First-principles data

Calculations on a Ga dopant on a N site (Ga_N) in cubic tungsten nitride WN [Pm-3m, #221] with PBEsol on r2SCAN geometries (remark: not checked against measurements) yield a heat of solution of gallium (references: bulk Ga, N2) of 3.59 eV.

Calculations on a Sc dopant on a Ta site (Sc_Ta) in tetragonal tantalum nitride Ta4N5 [I4/m, #87] (element-rich limits at μi = μi(pure element) or where a vacancy formation energy reaches zero, other compounds neglected) with optB86b-vdW on r2SCAN geometries (remark: not checked against measurements) yield a solution energy of Sc under Ta-rich conditions, relative to bulk Sc of -1.78 eV and a solution energy of Sc under N-rich conditions, relative to bulk Sc of -4.33 eV.

With PBEsol on r2SCAN geometries, we obtain for Pt interstitial in a-Al2O3 (net charge +3, Fermi energy at midgap, cell average over ground-state sites) (remark: not checked against measurements; a learned potential made the glass) an insertion energy relative to bulk Pt of 5.88 eV and an insertion energy relative to an isolated Pt atom of -0.54 eV.

Calculations on Mg on Si's site in TiSi [Pnma] with DFT-r2SCAN (remark: not checked against measurements) yield a solution energy of Mg relative to bulk Mg and bulk Si of 2.72 eV.

Calculations on an extra Ag atom in amorphous GeSe (charge +1, Fermi level at mid-gap, mean over cells' lowest sites) with DFT-r2SCAN (remark: not checked against measurements; a learned potential made the glass) yield an insertion energy relative to bulk Ag of 0.15 eV and an insertion energy relative to an isolated Ag atom of -2.72 eV.

Calculations on a single Ti interstitial in amorphous SiOₓ, x = 1.5 (net charge +3, Fermi energy at midgap, cell average over ground-state sites) with DD-PBE0 on r2SCAN geometries (remark: not checked against measurements; the glass is a bond-switching model; the glass settled further in some cells) yield an insertion energy relative to an isolated Ti atom of 1.29 eV.

With PBEsol on r2SCAN geometries, we obtain for an interstitial Sb atom (Sb_i) in cubic ruthenium silicide RuSi [Pm-3m, #221] (remark: not checked against measurements; it pushes an atom of Si off its site) a heat of solution of Sb from bulk antimony of 8.91 eV.

With RPBE on r2SCAN geometries, we obtain for Zr on Ru's site in Ru2Al3 [I4/mmm] (remark: not checked against measurements) a solution energy of Zr relative to bulk Zr and bulk Ru of 1.43 eV.